Calculated properties

With r²SCAN0, we obtain for Ba3Si6O12N2 in #147 a calculated smallest valence-to-conduction band separation at the same k-point of 7.71 eV, a D_calc of 4.23 g/cc and a ΔE vs. competing phases of -14 meV per atom.
With r2SCAN, we obtain for LaNi2 in #191 a bulk modulus of 92 GPa.
Calculations on the (010) surface of TlBi5B10O24 in Pc with HSE06, as a correction to r²SCAN+rVV10 yield a HSE06 ionisation potential (IP) of 8.89 eV.
With r²SCAN+rVV10, against HSE06's band edges, we obtain for the H interstitial in Ca3MgSnTe5 in #156 a donor energy level below the bottom of the conduction band of 0.95 eV, an acceptor ionization energy ΔEA from the valence band edge of 0.28 eV, an ionisation energy of the defect's deepest level with respect to the closer band edge of 0.28 eV and a formation energy of interstitial H⁺ with the Fermi level at the valence band maximum of 1.55 eV.
Calculations on TiV9O25 in #2 with HSE06 yield a calculated band gap of 1.9 eV.
With r2SCAN, we obtain for CsRbNaTlF6 in #216 a D_calc of 5.28 g/cc, a ΔE vs. competing phases of 2 meV per atom and a cohesive energy of 3.67 eV/atom.
Calculations on Ba2NiPtO6 in P31m (no spin) with r²SCAN+U yield an E_f of -1.8 eV/atom.
With LDA, we obtain for the La6Rh5(11-21) surface in #162 a vacuum work function of 3.1 eV.
As measured, Ti7O13 (P-1) has a formation enthalpy of -6178 kJ/mol, or -3.2016 eV/atom (298 K). With r2SCAN, we obtain for Ti7O13 in #12 an E_f of -3.3 eV/atom.
With G0W0@r²SCAN, we obtain for LiMgCdGaO4 in Pc a calculated smallest vertical QP gap minus fundamental QP gap (G₀W₀ without e–h interaction) of 0.02 eV.
With r²SCAN+rVV10, we obtain for Li3BiZn2O6 in #12 a D_calc of 6.37 g/cc, a ΔE vs. competing phases of 12 meV per atom and a cohesive energy of 4.01 eV/atom.
With r2SCAN, we obtain for Dy3Os in #62 (remark: 4f moments left out) a net magnetization of 0.0 μB/atom.
Calculations on Ca2TeSe in #187 with r²SCAN+rVV10 yield an E_f of -2.0 eV/atom.
Calculations on PrAlO3 in #57 with r2SCAN yield an E_f of -3.4 eV/atom.
With r²SCAN+rVV10, we obtain for W3Mo22S47 in #157 a volume of 18 A^3/atom.
Calculations on MgNi2O4 in #74 (element: O) with r²SCAN+U yield an E_f(V_O) at the surface of 1.20 eV.
With HSE06, we obtain for BaAlGeN3 in #9 a volume of 14 A^3/atom.
With r²SCAN+rVV10, we obtain for RaNbO3 in #194 a D_calc of 8.38 g/cc, a ΔE vs. competing phases of 25 meV per atom, a cohesive energy of 6.47 eV/atom and a DOS at EF of 0.23 per eV per atom.
Calculations on Ba3OSe2 in P4/nmm with HSE06 yield an E_f of -2.3 eV/atom.
When Ca5As3 (P63/mcm) is measured, the density is 3.42 g/cm³ (Mn5Si3 type, X-ray density, X-ray diffraction). Calculations on Ca5As3 in #193 with r²SCAN+rVV10 yield a D_calc of 3.39 g/cc, a ΔE vs. competing phases of -29 meV per atom, a cohesive energy of 3.86 eV/atom and a DOS at EF of 0.06 per eV per atom.
Calculations on Rb2NbO3 in #12 with r2SCAN yield a D_calc of 4.69 g/cc, a ΔE vs. competing phases of 77 meV per atom and a cohesive energy of 5.01 eV/atom.
With r2SCAN, we obtain for the NaCl-type MnN(100) surface an E_surf of 1.0 J m⁻².
In experiments on OsP4 (r (CdP4 type), P21/c), the density is 6.78 g/cm³ (298 K, X-ray density). Calculations on OsP4 in P-1 with r²SCAN+rVV10 yield a D_calc of 6.43 g/cc and a cohesive energy of 4.81 eV/atom.
With r²SCAN+rVV10, we obtain for CdIn4As4Se in R3m a D_calc of 5.60 g/cc, a ΔE vs. competing phases of 8 meV per atom and a cohesive energy of 3.11 eV/atom.